Calculated properties

BaBrPSr in R3m, No. 160
functional: vdW-DF2
ΔEf: -1.80 eV/atom

Ba2HfS2Se2 in I4/mmm, +1.2% biaxial strain in the (001) plane
functional: HSE06
computed smallest valence-to-conduction band gap at the same k-point: 1.499 eV
E_strained − E_unstrained: 3.457 meV/atom
mean in-plane stress σ∥ (positive = tensile): 1.556 GPa

ordered Ba0.25Ca0.75Ge2 in R32, No. 155, uniaxial strain ∥ [0001]: -4.5%, transverse dimensions constant
functional: PET-MAD-S 1.6 (machine-learned potential)
lowest zone-center optical phonon frequency (negative if imaginary): -52.91 1/cm

BaPtBiO6 in P312, +0.5% uniaxial strain along [11-20]
functional: HSE06
remark: doubtful: the cells may differ in a second way, such as a distortion that only some of them made, so their differences needn't come from the stated change
cell volume per atom: 16.3 Å³/atom

AuPd2SbSn2 in R-3m, No. 166
functional: PET-OMAD-S (machine-learned potential)
ΔEf: -0.24 eV/atom

Ge2ScY in Amm2, No. 38
functional: r2SCAN+SOC
cell volume per atom: 21.0 Å³/atom

Mg2ZnPb3Se3Te3 in Cm, on the lattice of Mg2ZnCd3Se3Te3
functional: r²SCAN
computed smallest valence-to-conduction band gap at the same k-point: 0.989 eV

SrSi4O9 in P-6c2
functional: r2SCAN+D3(BJ)-ATM
hole effective mass (harmonic mean over directions): 2.001 mₑ

Cd2InKS2Se2 in Fmm2, No. 42
functional: r2SCAN+D3(BJ)
low-frequency dielectric constant: 9.5

Hf2W3Pt in R-3m
functional: PBEsol
stiffness matrix element C33: 412.6 GPa
stiffness matrix element C44: 77.50 GPa
VRH Poisson's ratio: 0.327
longitudinal sound speed in the polycrystalline material: 4.542 km s⁻¹
transverse elastic wave velocity in the polycrystal: 2.303 km s⁻¹
Debye temperature derived from elastic moduli: 295.7 K

C2TiV in R3m, No. 160
functional: HSE06
lowest zone-center optical phonon frequency (negative if imaginary): 240.9 1/cm

ErMnIr4 in F-43m
functional: PBEsol
remark: not the ground state
DOS within ~0.2 eV of EF: 1.805 states/eV per atom
spin polarisation near the Fermi level: -52.86 %
largest atomic spin magnetic moment: 4.161 Bohr magnetons

In2Ga2PAs3 in P3m1, at 6 GPa
functional: rMS-RPBEl
computed electronic band gap: 0.17 eV

CrCu8 in I4/mmm
functional: HSEsol
computed electronic band gap: 0.00 eV

Ga3P2Sb in P-4m2, on the lattice of Al3P2Sb
functional: r²SCAN
lowest zone-center optical phonon frequency (negative if imaginary): 48.39 1/cm

HfN4TaTi2 in Cmmm, No. 65, lattice fixed to that of HfZrTi2N4
functional: TM
DOS within ~0.2 eV of EF: 0.446 states/eV per atom